- antifluorite copper(I) telluride: DFT-LDA (remark: doubtful) DOS within ~0.2 eV of E$_F$ 0.039 states/eV per atom